DFT results

HSE06 ΔSCF on r2SCAN+rVV10 geometries gives a C atom (bonded to 2 H, N and C; one of 4 alike) of intact adsorbed Hf(NEtMe)4 on dehydrated amorphous SiO<sub>2</sub> surface exposing strained silicon atoms and bearing 1.4 free OH groups per square nanometer (adsorbed at a surface density of 0.69 × 10¹⁴ per cm²) (remark: its lab check passed, but had no case like this; one small patch, and a learned potential made the glass; the surface is metastable, as it has a lower form; at best metastable, as a reacted form is lower) a core-level C 1s binding energy (from the vacuum level of the adsorbate-free surface, calibrated to one measured line) of 291.05 eV.